Computed values

β-Si3N4(0001) with 6.0 Cl and 6.0 NH per nm², surface N atom (bonded to 3 Si; 1.7 Å below the surface's top heavy atom; one of 3 alike) / r2SCAN on r2SCAN+rVV10 geometries / Bader charge of N (ground state) -2.31 e / Bader charge of N (with the core hole, counting its charge) -1.73 e
w-aluminium nitride, germanium at the aluminum position (GeAl), net charge -1 e / DFT-r2SCAN / Bader charge of N (mean over 3 atoms 2.0 Å from the defect's centre) -2.20 e / Bader charge of N (one atom 2.7 Å from the defect's centre) -2.38 e / Bader charge of Al (mean over 9 atoms 3.1 Å from the defect's centre) 2.41 e / Bader charge of Al (mean over 2 atoms 3.2 Å from the defect's centre) 2.41 e / Bader charge of Al (one atom 4.7 Å from the defect's centre) 2.43 e / Bader charge of N (mean over 2 atoms 4.8 Å from the defect's centre) -2.41 e